## RbCuMgF4 [P4/mmm, #123]
PBEsol results
ρ: 3.676 g/cm^3
mean nearest-neighbour (NN) spacing: 2.153 angstrom
lattice constant a: 4.092 angstrom
c-axis length: 6.727 angstrom
avg. NN distance at the Cu site (4 neighbors): 2.046 angstrom

## Zn2SSe [P-4m2, #115], (001) in-plane biaxial strain of +3%, no out-of-plane cell relaxation
PBE results
remark: without LO-TO splitting
maximum zone-center phonon frequency (no LO-TO splitting): 246 1/cm

## MnAuAl4 [I422, #97], uniaxial strain ∥ [001]: -0.75%
PBE results
remark: doubtful
elastic strain energy: 0.328 meV/atom

## Ni3ISn2N [R3m, #160]
vdW-DF-cx results
remark: doubtful: it includes the strain energy of another functional's geometry
formation energy: -0.02 eV per atom

## BaSnO2 [R3m]
MACE-MPA-0 (machine-learned potential) results
atomic volume: 21.5 A^3/atom

## InGaS2 [R3m, #160]
PBEsol+D3(BJ) results
remark: without LO-TO splitting
maximum zone-center phonon frequency (no LO-TO splitting): 339 1/cm

## TlAl2CP [P4mm, #99]
PBE results
remark: doubtful: it includes the strain energy of another functional's geometry
formation energy: 0.04 eV per atom

## TiNbN2 [P4/mmm, #123], uniaxial strain ∥ [100]: +1%
rVV10 results
computed energy band gap: 0.00 eV

## zinc silicon nitride [P3m1, #156], +3.6% (0001) biaxial strain
PBE+D3 results
atomic volume: 11.2 A^3/atom

## BaIr2B2 [I4/mmm, #139]
PBE results
average DOS within approximately ±0.2 eV of the Fermi level: 0.255 states/eV per atom
Drude plasma energy ħω_p averaged over directions: 3.146 eV
bare in-plane plasma frequency ωp,ab: 3.404 eV
intraband plasma energy for polarisation parallel to the c axis: 2.551 eV
ρ × λ (directional average): 27.09 10⁻¹⁶ Ω m²
in-plane ρ0 × λ (⊥ c): 23.15 10⁻¹⁶ Ω m²

## GdYGe2 [Amm2], +1% biaxial strain in the (100) plane
PET-OMat-S (machine-learned potential) results
elastic strain energy: 2.040 meV/atom
average in-plane stress (σxx + σyy)/2 (tensile > 0): 1.377 GPa

## PdNiPt2O6 [Cmmm, #65]
PBE+U results
atomic volume: 11.4 A^3/atom

## AlB6N7 [Fmm2, #42], external pressure of 1 GPa
PBE+D3(BJ) results
electron effective mass: 0.52 m_0

## ZrHf3O8 [Cm, #8]
PBE results
ρ: 7.074 g/cm^3
mean nearest-neighbour (NN) spacing: 2.003 angstrom
lattice constant a: 13.22 angstrom
b: 3.985 angstrom
c-axis length: 7.037 angstrom
β angle of the conventional unit cell: 107.2 deg

## NiFe [R-3m, #166]
PBEsol results
average DOS within approximately ±0.2 eV of the Fermi level: 0.908 states/eV per atom
average band velocity magnitude at EF: 3.495 10⁵ m/s
spin polarization ratio near the Fermi energy: -46.20 %
highest spin magnetic moment among all atomic sites: 2.399 μ_B
Drude plasma energy ħω_p averaged over directions: 6.094 eV
bare in-plane plasma frequency ωp,ab: 6.375 eV
experiment: Fe0.5Ni0.5 (alloy, Fm-3m): ordered moment = 2.6 μB (for Fe, neutron diffraction and magnetometry)

## HfZrSnSe6, sheet, on the lattice of HfZrTiSe6
LDA results
WF: 5.75 eV

## MgCdZn2S4 [P3m1]
PBEsol results
remark: without LO-TO splitting
maximum zone-center phonon frequency (no LO-TO splitting): 380 1/cm

## WSiO4 [F-43m, #216]
MACE-MPA-0 (machine-learned potential) results
lowest q = 0 optical phonon frequency ν_opt (minus sign if imaginary): -91.51 1/cm

## Ru4Ge3Si [R3], -1% biaxial strain in the (11-20) plane
HSE06 results
remark: doubtful: the step to a band edge, which was taken from another method's bands, may not hold here
computed minimum vertical band gap: 0.630 eV

## Ba2TiZrO6 [P4/mmm], +2% uniaxial strain along [100], other dimensions held
PBEsol results
computed minimum vertical band gap: 2.274 eV

## GaAlAsSb [P3m1, #156], (0001) in-plane biaxial strain of +2%, no out-of-plane cell relaxation
PET-OMAD-S (machine-learned potential) results
lowest q = 0 optical phonon frequency ν_opt (minus sign if imaginary): 55.58 1/cm

## fcc nickel
WC results
net magnetic moment μ: 0.62 μB/atom
experiment: saturation moment per atom = 0.604 μB (extrapolated to 0 K)

## Be2Zn2S3Se [P3m1, #156]
HSE06@PBE results
computed energy band gap: 3.13 eV

## NiO8ICl [R3, #146]
rVV10 results
bulk modulus B: 25 GPa